{"formula": "Mg4ZnO5", "sg": "I4/m", "case": "(110) surface, 4.7 Å film", "xc": "SevenNet-l3i5 (machine-learned potential)", "E_surf [J/m2]": 1.60}
{"formula": "InGaPSb", "sg": "P2221", "case": "neutral H interstitial, 32-atom cell", "xc": "DFT-PBE", "maximum change in position of a host atom [Å]": 0.708}
{"formula": "monoclinic Ru5Rh2(100) surface", "sg": "C2/m", "case": "4.4 Å thin film", "xc": "MACE-MPA-0 (machine-learned potential)", "E_surf [J/m2]": 2.59}
{"formula": "monoclinic ordered W0.5Mo0.5Si2", "sg": "C2/m", "xc": "DFT-PBEsol", "lattice parameter a [Å]": 8.447, "b lattice parameter [Å]": 3.196, "c lattice constant [Å]": 6.392, "lattice angle β of the conventional cell [deg]": 112.2}
{"formula": "orthorhombic ordered Ge0.25Si0.75", "sg": "Pmma", "case": "P-on-Si substitution (site 3 of 3), sublattice concentration 1/24", "xc": "DFT-PBEsol", "remark": "doubtful", "ΔE_sub [eV]": 0.17}
{"formula": "tetragonal ordered Cs0.25Rb0.75Au", "sg": "P4/mmm", "xc": "DFT (LDA)", "lattice parameter a [Å]": 5.591, "c lattice constant [Å]": 7.871}
{"formula": "bismuth(III) sulfide", "case": "2D slab", "xc": "DFT (r2SCAN)", "lattice parameter a [Å]": 4.012, "b lattice parameter [Å]": 9.342, "thickness excluding van der Waals radii [Å]": 6.355}
{"formula": "trigonal ordered Si0.5Ge0.5", "sg": "P3m1", "case": "Sb-on-Si substitution (site 3 of 6), sublattice concentration 1/18", "xc": "DFT-PBE", "theoretical largest E_g near the Fermi energy [eV]": 0.265, "theoretical occupied-unoccupied gap [eV]": 0.000, "expt.": "Si0.5Ge0.5 (alloy, amorphous): optical gap 1.43 eV (film, hydrogenated a-Si,Ge:H, about 50 at.% Ge, magnetron sputtered, Tauc plot)"}